Calculated properties

- unsupported (010) nanosheet comprising 6 cationic layers of orthorhombic Pca21-ZrO$_2$, clean 2×1 slab, polar direction c, 1 V_O and 1 substitutional Sr on Zr sites per 54 Å² cell, dopants in cation layer 2 (surface = 1): r²SCAN on r²SCAN+rVV10 geometries (remark: not checked against measurements) dissolution energy of rocksalt SrO with displaced host cations forming monoclinic ZrO$_2$ -0.060 eV per Sr, change in vacuum-level offset upon doping (face nearer the dopants minus far face) -0.81 eV